Computed values

Task: estimate the PBEsol on r2SCAN geometries result for Si-for-W substitution in amorphous Ta40W35Si25 (avg. over sites) (remark: not checked against measurements; a learned potential made the glass; only 1 site gave a value; sites were chosen for an easy hop of the host's atom).
Answer: binding energy to a neighbouring W vacancy (positive if they attract) 0.35 eV, barrier to hop into a neighbouring W vacancy 1.77 eV and activation energy of the vacancy hop relative to W's own (barrier difference less binding) -1.31 eV

Task: estimate the RPBE on r2SCAN geometries result for Li-for-W substitution in amorphous W4N (avg. over sites) (remark: not checked against measurements; a learned potential made the glass; some hops don't start from their lowest state; only 1 site gave a value; sites were chosen for an easy hop of the host's atom).
Answer: binding energy to a neighbouring W vacancy (positive if they attract) 0.58 eV, barrier to hop into a neighbouring W vacancy 0.15 eV and activation energy of the vacancy hop relative to W's own (barrier difference less binding) -1.06 eV

Q: What does PBEsol on r2SCAN geometries give for V-for-W substitution in amorphous W2C (avg. over sites) (remark: not checked against measurements; a learned potential made the glass; sites were chosen for an easy hop of the host's atom)?
A: The binding energy to a neighbouring W vacancy (positive if they attract) is -0.18 eV, the barrier to hop into a neighbouring W vacancy is 0.71 eV and the activation energy of the vacancy hop relative to W's own (barrier difference less binding) is 0.11 eV.

Task: estimate the PBEsol on r2SCAN geometries result for B-for-W substitution in amorphous W50Si20N30 (avg. over sites) (remark: not checked against measurements; a learned potential made the glass; some hops don't start from their lowest state; some hops differ from the host atom's; only 2 sites gave a value; sites were chosen for an easy hop of the host's atom).
Answer: binding energy to a neighbouring W vacancy (positive if they attract) -0.11 eV and activation energy of the vacancy hop relative to W's own (barrier difference less binding) 0.23 eV